According to rev-vdW-DF2, RhCp(CO) adsorbed on Al/Rh-terminated RhAl(110) has a minimum adsorbate–surface Rh–Al distance of 2.47 Å, a shortest Rh(adsorbate)–Rh(surface) bond length of 2.78 Å, a minimum adsorbate–surface C–Rh distance of 2.00 Å, a length of the longest Rh-C bond within the adsorbed species of 2.30 Å, a length of the longest C-C bond within the adsorbed species of 1.44 Å and a C–O bond length in the adsorbate of 1.18 Å.